[B3LYP-D4/C-PCM with 12 explicit outer waters] [Zn(H₂PO₂)(H₂O)₅]⁺(aq), octahedral, singlet, ligand bound by 1 O; ligand, in any protonation state: hypophosphite: mean Zn–O_ligand bond distance = 2.128 Å, mean Zn–O(H2O) bond length = 2.148 Å, no. of H-bonds donated to outer H₂O = 9, number of hydrogen bonds donated to the solute by outer-shell water molecules = 8